DFT results

optB88-vdW//rev-vdW-DF2 predicts that H2* → 2 H* on nickel/silicon-terminated NiSi(111) precovered with 6.9 chlorine atoms per square nanometre (slab area 1.16 × 10⁻¹⁴ cm² per cell) (remark: the same calculation in rev-vdW-DF2 missed its lab check on clean surfaces' barriers; DFT didn't follow the whole path) has an E_TS − E_IS, with the adsorbed reactant as initial state of 0.71 eV and an E_TS relative to the gas-phase reactant of 0.61 eV.

r2SCAN+rVV10//rev-vdW-DF2 predicts that the reaction H2O* → OH* + H* on Ir(111) precovered with 1.9 (Cp) per nm² (1.61 nm² cell) (remark: the same calculation in rev-vdW-DF2 missed its lab check on clean surfaces' barriers; the layer rearranges into a lower form than its reference; the layer has a lower arrangement that the search missed; counts from the reactant's rearranged layer; the top may be too high, as its layer is in a higher form than the reactant's) has an E_TS − E_IS, with the adsorbed reactant as initial state of 0.79 eV.

optB88-vdW//rev-vdW-DF2 predicts that Al(CH3)3_ads → Al(CH3)2_ads + CH3_ads on the Ru(10-15) slab (areal density of preadsorbed CH3 = 7.4 nm⁻²) (slab area 1.35 × 10⁻¹⁴ cm² per cell) (remark: the same calculation in rev-vdW-DF2 missed its lab check on clean surfaces' barriers; a bond is so stretched that an adsorbate may be little more than its pieces; the layer rearranges into a higher form than its reference, and a lower one may exist; an adsorbed state may be short-lived) has an E_TS − E_IS, with the adsorbed reactant as initial state of 0.12 eV.

rev-vdW-DF2 predicts that the reaction Al(Me-amd)(CH3)* → Al(Me-amd)* + CH3* on Al-terminated NiAl(100) (Me-amd: N,N'-dimethylacetamidinate) (remark: this method missed its lab check; the barrier may be too low, as DFT didn't follow the whole path) has an E_TS − E_IS, with the adsorbed reactant as initial state of 1.02 eV.

optB88-vdW//rev-vdW-DF2 gives *CH3CHCH2 → *CH2CHCH2 + *H on Ni2Al3(10-11) (Al-terminated) (remark: the same calculation in rev-vdW-DF2 missed its lab check) an E_TS − E_IS, with the adsorbed reactant as initial state of 1.02 eV and an E_TS relative to the gas-phase reactant of -0.61 eV.

r2SCAN+rVV10//rev-vdW-DF2 predicts that the surface reaction CHCCHO_ads → CHCCO_ads + H_ads on single-crystal Rh(100) (remark: the same calculation in rev-vdW-DF2 missed its lab check) has an E_TS − E_IS, with the adsorbed reactant as initial state of 1.01 eV and an E_TS relative to the gas-phase reactant of -3.58 eV.

rev-vdW-DF2 gives the surface reaction HCOOH_ads → HCO_ads + OH_ads on Mo(110) with an O precoverage of 10.7 × 10¹⁴ atoms/cm² (slab area 1.12 × 10⁻¹⁴ cm² per cell) (remark: this method missed its lab check on clean surfaces' barriers; the layer rearranges into a lower form than its reference; the layer has a lower arrangement that the search missed; the barrier may be far too high, as the path may not begin at the reactant's lowest pose; counts from the reactant's rearranged layer; the top may be too high, as its layer is in a higher form than the reactant's) an E_TS − E_IS, with the adsorbed reactant as initial state of 0.46 eV.

RPBE//rev-vdW-DF2 gives SiHCl3* → SiCl3* + H* on the Si-terminated CoSi2(111) surface with 1.8 PF3/nm² preadsorbed (slab area 1.12 × 10⁻¹⁴ cm² per cell) (remark: DFT didn't follow the whole path; the reactant is unbound in this method, so this means little) an E_TS − E_IS, with the adsorbed reactant as initial state of 0.82 eV.